Simulation summary

Crystal  Symmetry  Case  Method  Remark  Result
gaseous CHCl  -  name: chloromethylene  PBE0-D3(BJ)//ωB97X-D3(BJ)  not checked against measurements; a ground state's spin is unsure  vertical electron affinity 1.08 eV
bare TiN(100)  -  reaction HfCl4 → HfCl3* + Cl* at a full inhibitor layer of pyridine (bound by pyridine → C5H4N* + ½ H2; 4.5 per nm²), 1.78 nm² cell, gas at 10 Pa  transition-state theory on optB88-vdW//r2SCAN+rVV10  not checked against measurements; from a constrained structure, not a true saddle; other bonds change too; the inhibitors move aside, over an unknown barrier; the top may be a constrained point on the way into the layer; with estimated vibrations  activation energy for reaction out of the adsorbed state from the Arrhenius equation at 250 °C 1.93 eV; log10 of the surface reaction rate constant relative to the adsorbed state, k in s⁻¹, T = 250 °C -5.6; log10 of the reverse rate constant in s⁻¹ at 250 °C 1.6; log10(r_fwd / s⁻¹) per site at 250 °C, reverse reaction neglected -14.1
amorphous In-Zn oxide (In:Zn = 1:1)  -  O atom (bonded to 1 In and 3 Zn; 3.66 Å from the defect) at interstitial H (charge +1; as a hydroxyl; nearest metals Zn at 2.4 Å, In at 2.5 Å, Zn at 2.6 Å, In at 2.6 Å and In at 2.7 Å)  LAK on r2SCAN geometries  such values missed their lab check; a learned potential made the glass; the sign means little, as η is near 1  C_Q(¹⁷O) -2.01 MHz
Si vacancy near the interface of HfO2/SiO2 on Si0.75Ge0.25(001) strained to Si  -  7.3 Å into the Si0.75Ge0.25 from interface 1, the upper (001) face of Si0.75Ge0.25 against SiO2, at a site bonded to 2 Ge + 2 Si  hybrid DFT (HSE06)  one site in one model; one charge is only metastable; a nearby site is lower; a lower state of another sort isn't counted; not converged with the cell's size; this method missed its lab check  thermodynamic charge-state transition energy (+1/0) from the valence band top of Si0.75Ge0.25 -0.01 eV; trap depth below the Si0.75Ge0.25 conduction band edge, +1/0 transition 0.93 eV; defect level (+1/0) above EV of a-SiO2 4.23 eV; trap level (+1/0) below EC of a-SiO2 3.24 eV; defect level (+1/0) above EV of a-HfO2 3.47 eV; trap level (+1/0) below EC of a-HfO2 2.08 eV
the reaction Ru(C6H6)* → Ru(cyclo[CCHCHCHCHCH])* + H* on Ru(10-11)  -  -  rev-vdW-DF2  -  TS C···H distance (bond cleavage) 1.58 Å; modulus of the imaginary harmonic frequency of the transition structure on a rigid slab 972 cm^-1; net atomic Bader charges summed over the adsorbate in the transition state -0.43 e; ΔE_ZPE‡ for the forward reaction -0.14 eV
S-substitutional Br in freestanding ML 2H-WS2  -  -  dielectric-dependent range-separated hybrid r2SCAN  such values missed their lab check  charge-state transition level (+1/0) referenced to the VBM 1.75 eV; charge-state transition level (+1/0) under the CBM 1.17 eV; position of the +1/0 defect transition level relative to E_vac -4.68 eV; charge-state transition level (0/−1) referenced to the VBM 2.67 eV; charge-state transition level (0/−1) under the CBM 0.26 eV; position of the 0/-1 defect transition level relative to E_vac -3.77 eV
reaction Ir(MeCp)(chd)* + O* → Ir(cyclo[C(CH2)CHCHCHCH])(chd)* + OH* on Ir(111)  -  chd: 1,3-cyclohexadiene  r2SCAN+rVV10//rev-vdW-DF2  the same calculation in rev-vdW-DF2 missed its lab check  E_act vs. separately adsorbed reactants 1.07 eV
OH-terminated disordered RuO2 layer on Ru(0001) at 3.8 OH/nm², modelling native ruthenium oxide  -  HfCl4 adsorbed on a full inhibitor layer of acetylacetone (enol) (bound by Hacac + OH* → C5H7O2* + H2O; 2.5 per nm²), 1.57 nm² cell  r2SCAN+rVV10  not checked against measurements; one patch of a glass that a learned potential made  molecular adsorption energy (negative if bound) -1.91 eV
monoclinic HfO2  P21/c  Ru on Hf's site, net spin 0 μB at charge -2 and 1 μB at charge -3  DD-r2SCAN  a lower electronic state was found; one charge is never the lowest (negative U); the carrier changes its orbital on the way; one vibration describes it poorly; the host also self-traps holes; from an extrapolated curve; such barriers missed their lab check, and real ones can be far lower  classical hole-capture energy barrier from the crossing of the configuration-coordinate curves, initial charge -3 1.94 eV; Marcus barrier for hole capture in charge state -3 1.18 eV
SiMe3(NMe2) adsorbed on bare NiSi(010), in the setting Pnma, whose b is the shortest axis  -  coverage 0.89 per nm², intact  r2SCAN+rVV10  the thin slab distorts; the surface is metastable, as it has a lower form  Bader net charge on the adsorbed molecule or its fragments -0.09 e; ΔΦ -1.53 eV
gas-phase dissociative attachment (e + AcOH → CH3⁻ + HOCO)  -  parent molecule: acetic acid  CCSD(T)//ωB97X-D3(BJ)  not checked against measurements  thermochemical onset at 0 K 3.99 eV
amorphous indium zinc oxide with an atomic In:Zn ratio of 1:2  -  Zn atom (with a share of the trapped electrons; neighbours O at 1.93, 1.98 and 2.01 Å; nearest metal In at 2.77 Å; 2.1 Å from the defect) at an O vacancy (charge 0; the missing O was bonded to 3 In and 1 Zn; nearest metals In at 1.2 Å, Zn at 2.1 Å, In at 2.3 Å, In at 3.1 Å and In at 3.2 Å)  DFT (r2SCAN)  a learned potential made the glass; the structure isn't a minimum in HSE06  increase in s-electron count within the atomic sphere relative to the same atom without the defect 0.04
gaseous tricarbonyl(1,3-cyclohexadiene)ruthenium (Ru(chd)(CO)3)  -  C atom (bonded to O and Ru; one of 3 alike), isolated molecule  PBEsol ΔSCF on r2SCAN+rVV10 geometries  its lab check passed, but lacked some of these elements  C 1s ionization potential (IP, relative to vacuum, aligned to one experimental line) 293.02 eV; C 1s chemical shift referenced to the carbon atom bonded to 4 H in the free CH4 molecule 2.18 eV
a bilayer of MoSSe (S-Mo-Se from the bottom) on WSe2 in AbA AbA stacking  -  sites lettered from the bottom, anions in capitals, strained to a common lattice  rev-vdW-DF2  not checked against measurements; sensitive to the choice of valence shells  energy relative to AbA BcB stacking 81.15 meV per unit cell; van der Waals gap (distance between facing atomic planes) 3.695 Å
amorphous In-Ga-Zn oxide (In:Ga:Zn = 3:2:1)  -  O atom (bonded to 1 In and 2 Ga; 2.97 Å from the defect) at interstitial H (charge +1; as a hydroxyl; nearest metals Ga at 2.4 Å, Ga at 2.7 Å, In at 2.8 Å, Ga at 3.1 Å and Ga at 3.4 Å)  DFT (r2SCAN)  such values missed their lab check; a learned potential made the glass  C_Q(¹⁷O) 5.99 MHz; η (EFG) 0.24
diamond cubic silicon  Fd-3m  substitutional silver atom, charge +1  r2SCAN + T-matrix  not checked against measurements; rough, as its electronic state depends on the k-points; sensitive to a small gap between the defect's levels  phonon-scattering resonance frequency f_res 1.5 THz
α-cristobalite SiO2(101) with 4.9 Cl per nm²  -  surface Si atom (bonded to 3 O and Cl; 2.4 Å below the surface's top heavy atom; one of 4 alike)  PBEsol ΔSCF on r2SCAN+rVV10 geometries  its lab check passed, but had no case like this  Si 2p3/2 ionization potential (IP, relative to vacuum, aligned to one experimental line) 108.93 eV; Si 2p3/2 binding energy shift relative to the substrate peak 0.16 eV
the aqueous cleavage of the Ge-H bond of Ge(SiH3)(OH)2-H (a cluster model of SiGe) by HF  -  3 further explicit waters, etchant at 1 mol/L, direct path with no adduct  ωB97M-V/SMD//B3LYP-D4  this method missed its lab check; a lower path may exist; ωB97M-V's barriers for Ge and SiGe are far above those from measured etch rates  gas-phase electronic contribution to the activation free energy at 25 °C 29.2 kJ/mol; ΔΔG‡_solv (continuum model, 25 °C) 34.1 kJ/mol; zero-point correction to the Gibbs free energy barrier at 25 °C 0.7 kJ/mol; finite-temperature enthalpy correction to the Gibbs free energy barrier (without ZPVE) at 25 °C -1.1 kJ/mol; entropic contribution (−TΔS‡) to the Gibbs free energy of activation at 25 °C 52.6 kJ/mol
Cu (copper)  Fm-3m  substitutional Mg-S pair (both on Cu sites), 108-site supercell, 2.63 Å apart, on lattice sites 2.53 Å apart, sharing 4 host neighbours  DFT (r2SCAN)  -  shortest sulfur-copper distance 2.43 Å; S off-site displacement 0.15 Å
amorphous WO3 with an OH density of 4.1 nm⁻², as a model of native W oxide  -  reaction O-[C5H13O2Si]* + Hf(NMe2)4 → O-Hf(NMe2)3* + [C5H13O2Si]NMe2 (Hf(NMe2)4 = tetrakis(dimethylamido)hafnium) at a full inhibitor layer of trimethoxy(propyl)silane (bound by Si(nPr)(OMe)3 + H* → SiC5H13O2* + CH4O; 2.0 per nm²), 1.46 nm² cell, gas at 10 Pa  transition-state theory on r2SCAN+rVV10  not checked against measurements; from a constrained structure, not a true saddle; its electronic state is in doubt; one patch of a glass that a learned potential made; with estimated vibrations  lg(r_net / s⁻¹) per site, competing pathways excluded, T = 150 °C -27.6; lg(r_net / s⁻¹) per site, competing pathways excluded, T = 250 °C -23.4; lg(r_net / s⁻¹) per site, competing pathways excluded, T = 350 °C -20.5
single Ti adatom on one-layer MoS2  -  unreacted with the surface  rev-vdW-DF2  the same calculation in r2SCAN+rVV10 missed its lab check  atomic binding energy to the surface, referenced to the atom in vacuum (positive if bound) 2.72 eV
thermal ALD of Mo on Mo(110) from MoO2Cl2, then CH3CH(CH3)OH  -  doses: 10 Pa for 2 s then 100 Pa for 10 s, with 5 s purges  a mean-field microkinetic model on RPBE//rev-vdW-DF2 (worse than guessing on published processes)  this model missed its lab check; saturation is unsure, as dense layers rebuild the surface; no growth of Mo; that may be false, as this functional puts deposition too far uphill  net Mo deposition per ALD cycle at 100 °C 0.00 atoms/nm²; net Mo deposition per ALD cycle at 200 °C 0.00 atoms/nm²; net Mo deposition per ALD cycle at 300 °C 0.00 atoms/nm²; net Mo deposition per ALD cycle at 400 °C 0.00 atoms/nm²
tetragonal (P42/nmc) Hf0.5Zr0.5O2 with Ge on 6.25% of the cation sites  -  stress-free, one quasi-random Hf15Zr15Ge2O64 cell  DFT (PBEsol)  the same calculation in r2SCAN+rVV10 missed its lab check; the cell is held, and may deform if free; functionals disagree widely  direction-averaged clamped-strain static permittivity 53.5; lowest eigenvalue of the clamped static dielectric tensor 20.1; intermediate principal static κ at fixed strain 60.7; largest principal static dielectric constant at fixed strain 79.9
gas-phase silylation reaction MoCl5 + SiH2Cl2 → Mo(SiHCl2)Cl4 + HCl  -  -  ωB97X-D3(BJ)  -  ΔS_rxn at 298 K and 1 bar -20.0 J/(mol K); ZPE correction to ΔH_rxn -4.6 kJ/mol